Simulation summary

Task: estimate the r2SCAN ΔSCF on HSE06 geometries result for an In atom (bonded to 5 O at 2.08 to 2.26 Å; 2.7 Å from the defect's centre; 0.8 Å into the bixbyite In2O3 from the interface) at an O vacancy with added F (charge +1; 1.4 Å into the amorphous Al2O3 from the interface) in a stack of amorphous Al₂O₃ layer on a bixbyite-structured In₂O₃(001) substrate (remark: atoms' shifts narrowly missed their lab check; one small model of the interface).
Answer: core-level In 3d binding-energy shift (relative to the mean line inside the bixbyite In2O3 without the defect) 0.77 eV

Task: estimate the HSE06 ΔSCF result for an In atom (bonded to 4 O at 2.08 to 2.29 Å and 1 In at 3.00 Å; 2.0 Å from the defect's centre; 6.0 Å into the amorphous InGaZnO4 from the other interface) at an O vacancy (charge 0; 6.4 Å into the amorphous InGaZnO4 from the interface) in a stack of amorphous Al2O3 on amorphous InGaZnO4 (remark: atoms' shifts narrowly missed their lab check; one small model of the interface).
Answer: In 3d core-level shift relative to the same atom in the defect-free structure -0.39 eV

Q: What does r2SCAN ΔSCF give for a random atom in amorphous 1:1:2 indium-gallium-zinc oxide (undefected) (remark: not checked against measurements; a learned potential made the glass)?
A: The mean In 3d core-level binding-energy shift over 16 sites (relative to the In mean in the defect-free film) is -0.12 eV, the XPS binding-energy shift of In 3d from the indium average in the defect-free film (lowest value among 16 sites) is -0.61 eV, the In 3d binding energy minus its mean over In atoms in the defect-free film, highest of 16 sites is 0.26 eV, the site-to-site variation (1σ) in the In 3d core-level shift across 16 sites is 0.24 eV, the average In 3d chemical shift for indium bonded to 5 O (5 sites, relative to the mean indium binding energy in the defect-free film) is 0.05 eV and the average In 3d chemical shift for indium bonded to 6 O (11 sites, relative to the mean indium binding energy in the defect-free film) is -0.20 eV.

Q: What does r2SCAN ΔSCF on HSE06 geometries give for an In atom (bonded to 4 O at 2.05 to 2.14 Å and 1 Cl at 2.55 Å; bonded to the added Cl; 1.4 Å into the amorphous InGaZnO4 from the interface) at an O vacancy with added Cl (charge +1; 0.4 Å into the amorphous SiO2 from the interface) in a stack of model 2 of the amorphous SiO₂/amorphous InGaZnO₄ heterostructure (remark: atoms' shifts narrowly missed their lab check; one small model of the interface; includes a wider rearrangement of the stack)?
A: The indium 3d binding energy minus its average over the interior of the amorphous InGaZnO₄ lacking the defect is 0.79 eV.

Task: estimate the HSE06 ΔSCF on r2SCAN geometries result for an In atom (neighbours O at 2.08, 2.12, 2.25 and 2.27 Å; H at 1.75 Å; nearest metal Ga at 3.28 Å; 1.75 Å from the defect) at an O vacancy with one H 2.9 Å away (charge -1; as H on metal; the missing O was bonded to 1 In and 2 Ga; the metals nearest to the vacant site are Ga at 1.4 Å, Ga at 1.6 Å, In at 2.2 Å, Ga at 2.8 Å and Ga at 3.5 Å) in amorphous 2:3:1 indium-gallium-zinc oxide (remark: not checked against measurements; a learned potential made the glass; metals trap two of the electrons, and in HSE06 such forms are almost never as stable as charge +1; without the cell's charged background, about 0.2 eV higher per unit of positive charge).
Answer: In 3d core-level shift (CLS) from the mean In binding energy in the pristine film -0.12 eV

Q: What does HSE06 ΔSCF give for an In atom (bonded to 6 O at 2.12 to 2.23 Å; 3.8 Å from the defect's centre; 2.1 Å into the amorphous In2O3 from the interface) at an In vacancy with added 3 H (charge 0; 3.4 Å into the amorphous In2O3 from the interface) in a stack of amorphous HfO2 on amorphous In2O3 (remark: atoms' shifts narrowly missed their lab check; one small model of the interface; includes a wider rearrangement of the stack)?
A: The In 3d core-level shift relative to the same atom in the defect-free structure is 0.27 eV.

Task: estimate the PBEsol ΔSCF on r2SCAN geometries result for Liᵢ–In_Ga in GaN (charge +1, atom: In with 4 N at 2.10 to 2.12 Å, part of the defect) (remark: such values missed their lab check, which had only other elements).
Answer: In 3d core-level binding energy shift relative to substitutional In on the Ga site in charge state 0 0.40 eV

Task: estimate the HSE06 ΔSCF on r2SCAN geometries result for an In atom (neighbours O at 2.18, 2.18, 2.19, 2.21, 2.28 and 2.36 Å; nearest metal In at 3.17 Å) in amorphous 5:1:3 indium-gallium-zinc oxide (pristine structure from quench run 6) (remark: not checked against measurements; a learned potential made the glass).
Answer: In 3d core-level shift (CLS) from the mean In binding energy in the pristine film 0.08 eV

Q: What does HSE06 ΔSCF on r2SCAN geometries give for an In atom (neighbours O at 2.07, 2.16, 2.18, 2.21, 2.44 and 2.47 Å; nearest metal Zn at 3.05 Å) in amorphous InZnO_x (In/Zn = 1/2) (pristine structure from quench run 3) (remark: not checked against measurements; a learned potential made the glass)?
A: The In 3d core-level shift (CLS) from the mean In binding energy in the pristine film is 0.08 eV.

Q: What does HSE06 ΔSCF give for an In atom (bonded to 5 O at 2.04 to 2.32 Å; 3.1 Å from the defect's centre; 0.5 Å into the amorphous InGaZn4O7 from the interface) at an O vacancy (charge +2; 2.0 Å into the amorphous InGaZn4O7 from the interface) in a stack of a-HfO₂/a-InGaZn₄O₇ stack (remark: atoms' shifts narrowly missed their lab check; one small model of the interface; includes a wider rearrangement of the stack; atoms move off their sites)?
A: The In 3d core-level shift relative to the same atom in the defect-free structure is 0.63 eV.

Task: estimate the HSE06 ΔSCF on r2SCAN geometries result for an In atom (with a share of the trapped electrons; neighbours O at 2.22, 2.27, 2.29 and 2.58 Å; H at 2.02 Å; nearest metal Zn at 2.79 Å; 1.53 Å from the defect) at an O vacancy with one H 2.3 Å away (charge -1; as H on metal; the missing O was bonded to 1 In and 3 Zn; the metals nearest to the vacant site are In at 1.5 Å, Zn at 1.7 Å, Zn at 1.9 Å, Zn at 2.4 Å and Zn at 3.4 Å) in amorphous In-Zn oxide (In:Zn = 1:1) (remark: not checked against measurements; a learned potential made the glass; it may ionize in a larger cell; metals trap two of the electrons, and in HSE06 such forms are almost never as stable as charge +1; without the cell's charged background, about 0.2 eV higher per unit of positive charge).
Answer: In 3d core-level shift (CLS) from the mean In binding energy in the pristine film -0.03 eV

Task: estimate the HSE06 ΔSCF on r2SCAN geometries result for an In atom (with a share of the trapped electrons; neighbours O at 2.12, 2.15 and 2.22 Å; nearest metal In at 2.82 Å; 1.8 Å from the defect) at an O vacancy with one H 2.6 Å away (charge -1; as H on metal; the missing O was bonded to 4 In; the metals nearest to the vacant site are In at 1.8 Å, In at 2.1 Å, In at 2.3 Å, In at 3.0 Å and In at 3.9 Å) in amorphous-phase In₂O₃ (remark: not checked against measurements; a learned potential made the glass; it may ionize in a larger cell; metals trap two of the electrons, and in HSE06 such forms are almost never as stable as charge +1; without the cell's charged background, about 0.2 eV higher per unit of positive charge).
Answer: In 3d core-level shift (CLS) from the mean In binding energy in the pristine film -0.24 eV

Task: estimate the LAK ΔSCF on r2SCAN geometries result for an In atom (with a share of the trapped electrons; neighbours O at 2.23, 2.29, 2.30 and 2.39 Å; nearest metal In at 3.07 Å; 1.78 Å from the defect) at an O vacancy with one H 2.2 Å away (charge -1; as H on metal; the missing O was bonded to 4 In; the metals nearest to the vacant site are In at 1.8 Å, In at 2.0 Å, In at 2.4 Å, In at 2.6 Å and In at 3.7 Å) in amorphous 3:1:1 indium-gallium-zinc oxide (remark: not checked against measurements; a learned potential made the glass; it may ionize in a larger cell; metals trap two of the electrons, and in HSE06 such forms are almost never as stable as charge +1; without the cell's charged background, about 0.2 eV higher per unit of positive charge).
Answer: In 3d core-level shift (CLS) from the mean In binding energy in the pristine film -0.17 eV

Q: What does HSE06 ΔSCF on r2SCAN geometries give for an In atom (with a share of the trapped electrons; neighbours O at 2.10, 2.18, 2.29, 2.35 and 2.39 Å; nearest metal In at 2.79 Å; 2.73 Å from the defect) at interstitial H (charge -1; as a hydroxyl; nearest metals Ga at 2.3 Å, Ga at 2.6 Å, In at 2.6 Å, Ga at 2.7 Å and In at 2.7 Å) in amorphous InGaO_x (In/Ga = 1/1) (remark: not checked against measurements; a learned potential made the glass; metals trap two of the electrons, and in HSE06 such forms are almost never as stable as charge +1; includes a lasting rearrangement of the glass; without the cell's charged background, about 0.2 eV higher per unit of positive charge)?
A: The In 3d core-level shift (CLS) from the mean In binding energy in the pristine film is -0.35 eV.

Task: estimate the HSE06 ΔSCF on r2SCAN geometries result for an In atom (with a share of the trapped electrons; neighbours O at 2.12, 2.14, 2.15 and 2.22 Å; nearest metal In at 2.81 Å; 2.49 Å from the defect) at an O vacancy holding one H (charge -1; as H on metal; the missing O was bonded to 3 In and 1 Zn; nearest metals Zn at 2.1 Å, In at 2.3 Å, In at 2.5 Å, In at 2.5 Å and In at 2.8 Å) in amorphous InGaZnO4 of low density (5.53 g/cm³) (remark: not checked against measurements; a learned potential made the glass; it may ionize in a larger cell; metals trap two of the electrons, and in HSE06 such forms are almost never as stable as charge +1; without the cell's charged background, about 0.2 eV higher per unit of positive charge).
Answer: In 3d core-level shift (CLS) from the mean In binding energy in the pristine film -0.46 eV

Task: estimate the LAK ΔSCF on r2SCAN geometries result for a metal with a share of the trapped electrons at interstitial H (charge -1; with two electrons trapped on metals) in amorphous In-Ga oxide (In:Ga = 1:2) (remark: not checked against measurements; a learned potential made the glass; without the cell's charged background, about 0.2 eV higher per unit of positive charge; some sites may ionize in a larger cell; some sites aren't minima in HSE06; most sites include a lasting rearrangement of the glass; most sites are probably less stable than at charge +1).
Answer: mean In 3d core-level binding-energy shift over 40 In sites (relative to the In mean in the defect-free film) -0.42 eV, minimum In 3d core-level shift (CLS) across 40 In sites, referenced to the mean In binding energy in the defect-free film -0.99 eV, maximum ΔEB(In 3d) over 40 In-occupied sites, referenced to the mean for In in the defect-free film 0.32 eV, average In 3d chemical shift for indium bonded to 3 O (6 sites, relative to the mean indium binding energy in the defect-free film) -0.29 eV, average In 3d chemical shift for indium bonded to 4 O (22 sites, relative to the mean indium binding energy in the defect-free film) -0.44 eV and average In 3d chemical shift for indium bonded to 5 O (10 sites, relative to the mean indium binding energy in the defect-free film) -0.47 eV

Task: estimate the LAK ΔSCF on r2SCAN geometries result for an In atom (neighbours O at 2.11, 2.12, 2.14, 2.18 and 2.24 Å; nearest metal Zn at 3.13 Å; 2.67 Å from the defect) at interstitial H (charge +1; as a hydroxyl; nearest metals Zn at 2.4 Å, Zn at 2.4 Å, Zn at 2.4 Å, Zn at 2.6 Å and In at 2.7 Å) in amorphous 1:1:4 indium-gallium-zinc oxide (remark: not checked against measurements; a learned potential made the glass; includes a lasting rearrangement of the glass; without the cell's charged background, about 0.2 eV higher per unit of positive charge).
Answer: In 3d core-level shift (CLS) from the mean In binding energy in the pristine film 0.28 eV

Task: estimate the HSE06 ΔSCF on r2SCAN geometries result for an In atom (neighbours O at 2.12, 2.15, 2.21, 2.34, 2.48 and 2.61 Å; H at 1.87 Å; nearest metal In at 3.28 Å; 1.87 Å from the defect) at an O vacancy holding two H (charge 0; as two H on metals; the missing O was bonded to 3 In and 1 Ga; nearest metals In at 2.1 Å, Ga at 2.2 Å, In at 2.3 Å, In at 2.4 Å and In at 3.3 Å) in amorphous In-Ga oxide (In:Ga = 3:1) (remark: not checked against measurements; a learned potential made the glass).
Answer: In 3d core-level shift (CLS) from the mean In binding energy in the pristine film -0.05 eV

Q: What does LAK ΔSCF on r2SCAN geometries give for an In atom (with a share of the trapped electrons; neighbours O at 2.15, 2.25, 2.27 and 2.55 Å; nearest metal Zn at 2.73 Å; 1.64 Å from the defect) at an O vacancy with one H 3.6 Å away (charge -1; as H on metal; the missing O was bonded to 4 Zn; the metals nearest to the vacant site are Zn at 1.6 Å, In at 1.6 Å, Zn at 1.9 Å, Zn at 3.3 Å and Zn at 3.5 Å) in amorphous 1:3:6 indium-gallium-zinc oxide (remark: not checked against measurements; a learned potential made the glass; metals trap two of the electrons, and in HSE06 such forms are almost never as stable as charge +1; without the cell's charged background, about 0.2 eV higher per unit of positive charge)?
A: The In 3d core-level shift (CLS) from the mean In binding energy in the pristine film is -0.13 eV.

Task: estimate the r2SCAN ΔSCF result for an In atom (with a share of the trapped electrons; neighbours O at 2.05, 2.18 and 2.18 Å; nearest metal In at 2.89 Å; 1.56 Å from the defect) at an O vacancy (charge 0; the missing O was bonded to 2 In and 2 Zn; nearest metals In at 1.6 Å, In at 1.9 Å, Zn at 2.3 Å, Zn at 2.7 Å and Zn at 2.9 Å) in amorphous 5:1:6 indium-gallium-zinc oxide (remark: not checked against measurements; a learned potential made the glass).
Answer: In 3d core-level shift (CLS) from the mean In binding energy in the pristine film -0.63 eV

Q: What does HSE06 ΔSCF on r2SCAN geometries give for an In atom (with a share of the trapped electrons; neighbours O at 2.17, 2.25, 2.30, 2.32 and 2.45 Å; nearest metal Zn at 2.79 Å; 3.53 Å from the defect) at interstitial H (charge -1; as a hydroxyl; nearest metals Zn at 2.4 Å, In at 2.6 Å, In at 2.6 Å, In at 2.7 Å and In at 2.9 Å) in amorphous InZnO_x (In/Zn = 5/1) (remark: not checked against measurements; a learned potential made the glass; metals trap two of the electrons, and in HSE06 such forms are almost never as stable as charge +1; includes a lasting rearrangement of the glass; without the cell's charged background, about 0.2 eV higher per unit of positive charge)?
A: The In 3d core-level shift (CLS) from the mean In binding energy in the pristine film is -0.22 eV.

Q: What does HSE06 ΔSCF on r2SCAN geometries give for an In atom (neighbours O at 2.04, 2.04, 2.07, 2.33 and 2.48 Å; nearest metal In at 3.25 Å; 2.59 Å from the defect) at an O vacancy (charge +2; the missing O was bonded to 4 In; nearest metals In at 2.0 Å, In at 2.6 Å, In at 2.6 Å, In at 2.7 Å and In at 3.6 Å) in amorphous 4:1:1 indium-gallium-zinc oxide (remark: not checked against measurements; a learned potential made the glass; includes a lasting rearrangement of the glass; without the cell's charged background, about 0.2 eV higher per unit of positive charge)?
A: The In 3d core-level shift (CLS) from the mean In binding energy in the pristine film is 0.50 eV.

Q: What does LAK ΔSCF on r2SCAN geometries give for a metal with a share of the trapped electrons at interstitial H (charge -1; with two electrons trapped on metals) in amorphous In-Ga-Zn oxide (In:Ga:Zn = 3:2:1) (remark: not checked against measurements; a learned potential made the glass; without the cell's charged background, about 0.2 eV higher per unit of positive charge; most sites may ionize in a larger cell; some sites include a lasting rearrangement of the glass; most sites are probably less stable than at charge +1)?
A: The mean In 3d core-level binding-energy shift over 45 In sites (relative to the In mean in the defect-free film) is -0.37 eV, the minimum In 3d core-level shift (CLS) across 45 In sites, referenced to the mean In binding energy in the defect-free film is -0.93 eV, the maximum ΔEB(In 3d) over 45 In-occupied sites, referenced to the mean for In in the defect-free film is 0.09 eV, the average In 3d chemical shift for indium bonded to 3 O (10 sites, relative to the mean indium binding energy in the defect-free film) is -0.42 eV, the average In 3d chemical shift for indium bonded to 4 O (22 sites, relative to the mean indium binding energy in the defect-free film) is -0.34 eV and the average In 3d chemical shift for indium bonded to 5 O (11 sites, relative to the mean indium binding energy in the defect-free film) is -0.40 eV.

Q: What does HSE06 ΔSCF on r2SCAN geometries give for an In atom (neighbours O at 2.07, 2.07, 2.12, 2.13 and 2.19 Å; nearest metal Zn at 2.92 Å; 2.51 Å from the defect) at interstitial H (charge +1; as a hydroxyl; nearest metals Ga at 2.5 Å, In at 2.5 Å, Ga at 2.8 Å, Zn at 2.9 Å and In at 2.9 Å) in amorphous 2:1:3 indium-gallium-zinc oxide (remark: not checked against measurements; a learned potential made the glass; without the cell's charged background, about 0.2 eV higher per unit of positive charge)?
A: The In 3d core-level shift (CLS) from the mean In binding energy in the pristine film is 0.14 eV.